DFT results

## B1 magnesia, defect pair of a Na substitutional on Mg and an O vacancy, charge 0, spin 1/2, about C4v symmetry, nucleus: O with 6 Mg at 2.09 to 2.14 Å, 3.67 Å from the atom with the most spin, mean of 4 alike
HSE06 results
isotropic ¹⁷O hyperfine constant A_iso: -16.0 MHz
anisotropic part b of the ¹⁷O hyperfine interaction (A∥ = a_iso + 2b): -2.96 MHz
Voronoi atomic spin population ρ: 0.020 electrons
spin-up minus spin-down s occupation in the atom's PAW sphere: 0.002 electrons
p contribution to the site's PAW-sphere spin magnetisation: 0.013 electrons

## vitreous Zn2SiO4, reaction Zn-O + CH3OH → Zn-OCH3 + H-O of one molecule with one Zn-O bond, at one 3.34 Å bond picked for a low transition state, with the attacked Zn bonded to 3 O, and the leaving O to 1 Si and 2 Zn at angles of 65°, 113° and 139° to the bond, before the molecule comes
r2SCAN+rVV10 results
remark: a learned potential made the glass
net charge on the attacked Zn by Bader partitioning: 1.32 e
QTAIM charge of the leaving O atom: -1.47 e

## amorphous Ga-Zn-O with Ga:Zn = 5:1, O atom (bonded to 2 Ga and 1 Zn; 3.33 Å from the defect) at an O vacancy (charge +2; the missing O was bonded to 2 Ga and 1 Zn; nearest metals Zn at 2.2 Å, Ga at 2.4 Å, Ga at 2.9 Å, Zn at 3.3 Å and Ga at 3.3 Å)
r2SCAN results
remark: not checked against measurements; a learned potential made the glass; includes a lasting rearrangement of the glass; without the cell's charged background, about 0.2 eV higher per unit of positive charge; with the core hole its sign may differ
O 1s binding energy shift without final-state effects, relative to the O average in the defect-free film: -0.63 eV
change in the atom's initial-state O 1s binding energy on introducing the defect: -0.40 eV

## third transition state in the aqueous cleavage of the Si-Si bond of Si(OH)3-Si(GeH3)3 (a cluster model of SiGe) by F⁻, 3 further explicit waters, etchant at 1 mol/L, associative path; at this point: H transfer
ωB97M-V/SMD//B3LYP-D4 results
net atomic charge of the silicon centre from intrinsic atomic orbitals: 1.95 e
IAO partial charge of the leaving silicon atom: -0.19 e